First-principles data

Q: What does DFT-HSE06 give for As_Ge (next to 3 Si and 1 Sn) in Sn3Ge2Si7 (space group Pm) (1 in 8)?
A: The calculated widest band gap in the vicinity of the Fermi level is 0.689 eV and the calculated gap between the highest occupied and lowest unoccupied levels is 0.000 eV.

Task: estimate the DFT-PBEsol result for Pb_Sb in Al2Zr5Sb (space group Fmmm) (1 in 4).
Answer: ΔE_sub 1.41 eV

Task: estimate the DFT (LDA) result for the (10-10) surface of NiCuSb2 (space group P-3m1) (10.5 Å film).
Answer: calculated band gap Eg 0.00 eV

Task: estimate the DFT-r2SCAN result for the (10-11) surface of Mg2Rh3Ge2 (space group R-3m) (3.6 Å film).
Answer: DOS within ~0.2 eV of EF 0.684 states/eV per atom

Task: estimate the PET-MAD-S 1.6 (machine-learned potential) result for HgZn3Se3Te (space group Pm).
Answer: Hill shear modulus 22.08 GPa, Hill Young's modulus EH 58.08 GPa and ν (Hill average) 0.315

Task: estimate the DFT-r2SCAN result for LaYCo2 (space group C2).
Answer: cell parameter a 4.129 Å, b 10.59 Å and lattice parameter c 3.903 Å

Task: estimate the DFT-PBEsol result for vanadium on the germanium site in scheelite HfGeO4 (1 in 4).
Answer: total spin moment ms of the cell 1 μB and maximum local spin moment 0.756 μB

Q: What does r²SCAN+SOC give for Pt_W in bcc W (1 in 32) (remark: doubtful)?
A: The ΔE_sub is 1.01 eV.

Task: estimate the DFT-PBEsol result for a (110) film of LaYRhCu (about 10 Å thick, with Pr for the outermost La).
Answer: DOS within ~0.2 eV of EF 1.683 states/eV per atom, spin polarisation in the vicinity of the Fermi level 50.01 % and maximum local spin moment 2.087 μB

Task: estimate the DFT-HSE06 result for a neutral Si-on-Cu antisite (site 2 of 3) in Sr2NiCu3Si2 (space group P3m1) (32-atom cell, from the pure elements) (remark: doubtful: it includes the strain energy of another functional's geometry).
Answer: energy of formation -0.50 eV

Q: What does HISS give for the BiPd4Pt4 (100) surface (space group I4/mmm) (16.9 Å film)?
A: The calculated band gap Eg is 0.00 eV.

Q: What does DFT-r2SCAN give for Au_Cd in HgCd2S2Te (space group I-4m2) (1 in 10)?
A: The total spin moment ms of the cell is 1 μB and the maximum local spin moment is 0.189 μB.